[MACE-MPA-0+D3(BJ) (machine-learned potential)] ZrHfSr2O6 (I4/m, tetragonal): lowest optical phonon frequency at Γ (imaginary shown as negative) = -84.37 cm-1
[PBE+D3(BJ)] ZrHfS3Se (Pm, monoclinic): lowest optical phonon frequency at Γ (imaginary shown as negative) = 64.96 cm-1
[DFT (PBE)] Hf5C2N3 (R-3m): lowest optical phonon frequency at Γ (imaginary shown as negative) = 74.87 cm-1
[MACE-MPA-0 (machine-learned potential)] WGeSi (Fmm2, orthorhombic): lowest optical phonon frequency at Γ (imaginary shown as negative) = 105.3 cm-1